First-principles data

r2SCAN meta-GGA run on Ge at an Ni site in a-Ni55W45, mean across local environments, one per site (remark: not checked against measurements; a learned potential made the glass; only 2 sites gave a value; sites were chosen for an easy hop of the host's atom) finished: binding energy to a neighbouring Ni vacancy (positive if they attract) = 0.13 eV, barrier to hop into a neighbouring Ni vacancy = 0.98 eV